r²SCAN gives the Ni-O pair (Ni on Cu's site and interstitial O) in copper (Fm-3m, no. 225) (supercell, N_sites = 108) (remark: not checked against measurements; only an order of magnitude, with no vibrational entropy) a log₁₀ K_eq for the pairing reaction X + Y ⇌ XY at 100 °C (dilute limit, concentrations normalized per host atom) of 2.0 and a log₁₀ K_eq for the pairing reaction X + Y ⇌ XY at 400 °C (dilute limit, concentrations normalized per host atom) of 1.4.
transition-state theory on HSE06-D3(BJ)//r²SCAN+rVV10 with a ωB97M-V cluster correction predicts that the reaction SiH3CH3(g) → SiH2CH3* + H* (dissociative adsorption; SiH2CH3 goes to the Ge atom and H to the Si atom) at two bonded surface atoms (bare Si and bare Ge) on H-terminated Si(110) except at the reaction site (1.25 nm² simulation cell) (remark: r2SCAN+rVV10 missed its lab check on barriers) has a log10 of the rate coefficient in s⁻¹ for crossing the barrier out of the adsorbed state at 800 °C of 9.7 and a log10 of the rate coefficient in s⁻¹ for crossing the barrier out of the adsorbed state at 1000 °C of 10.1.
r²SCAN+rVV10 predicts that an antipolar Pbca HfO2 (001) slab in vacuum (8 cation layers) (hkl relative to a 10.0 Å × 5.2 Å × 5.0 Å cell, unpassivated) (remark: not checked against measurements; the k-mesh can miss a band edge) has a mean ionization potential (IP) of the top and bottom surfaces of 7.08 eV, an E_vac − E_CBM averaged over both faces of 3.05 eV and a computed energy band gap (counting any surface states) of 4.03 eV.
r²SCAN-D4//ωB97X-D3(BJ) gives gas-phase GeH(OH)2⁺ production via e⁻ + GeH(OH)3 → GeH(OH)2⁺ + OH + 2e⁻ (remark: not checked against measurements) a minimum energy thermochemically required for the reaction at 0 K of 11.87 eV.